Computed values

formula & system & functional & remark & result \\
\hline
amorphous InGaZnO$_4$ generated with a cooling rate of 3 K/ps & O atom (bonded to 2 In and 2 Zn; 3.86 Å from the defect) at interstitial H (charge +1; as a hydroxyl; nearest metals Zn at 2.3 Å, Ga at 2.4 Å, Zn at 2.4 Å, In at 2.6 Å and Zn at 2.7 Å) & LAK on r²SCAN geometries & such values missed their lab check; a learned potential made the glass & ¹⁷O NMR quadrupolar coupling parameter C_Q -4.07 MHz \\
amorphous SiO2 with 4.1 OH per nm² & reaction O-H* + MoCl5 → O-MoCl4* + HCl at a full inhibitor layer of butyl(dimethylamino)dimethylsilane (bound by SiMe2(nBu)(NMe2) + H* → SiC6H15* + C2H7N; 2.1 per nm²), 1.45 nm² cell & optB88-vdW//r²SCAN+rVV10 & not checked against measurements; one patch of a glass that a learned potential made; the slab has a lower form & reaction energy with the products still adsorbed, referenced to the separated reactants 0.38 eV; net reaction energy with reactants and products at infinite separation 0.18 eV \\